compound & space group & case & method & WF [eV] & measured \\
\hline
orthorhombic AuSi(110) & #63 & - & r2SCAN+rVV10 & 4.37 & - \\
fcc Th(100) & - & - & r2SCAN & 3.43 & Th (Fm-3m): work function = 3.47 eV (mean of literature values) \\
orthorhombic Dy$_{2}$Ir$_{2}$Zn(001) & #71 & - & r2SCAN & 2.63 & - \\
hexagonal Ta$_{3}$V$_{7}$Si$_{6}$(10$\bar{1}$0) & #189 & - & r2SCAN & 4.83 & - \\
orthorhombic Sc$_{3}$HfTa$_{2}$N$_{6}$(010) & #63 & - & r2SCAN & 3.22 & - \\
Co2MnAl & Fm-3m & (110) surface & r2SCAN & 4.73 & - \\
Nd2Rh4In3 & Cmce & (041) surface & r2SCAN & 3.69 & - \\
orthorhombic ZrAu$_{3}$(011) & #59 & - & r2SCAN+rVV10 & 4.97 & - \\
Ni8GeSi7 & P-1 & (11-2) surface, no spin & r2SCAN & 5.15 & - \\
orthorhombic BaCaCu(010) & #63 & - & r2SCAN+rVV10 & 2.44 & - \\
rhombohedral HoSc$_{2}$Fe$_{9}$(01$\bar{1}$2) & #166 & - & r2SCAN & 3.77 & - \\
Pt3Ge2 & Cmcm & (110) surface & r2SCAN & 4.80 & - \\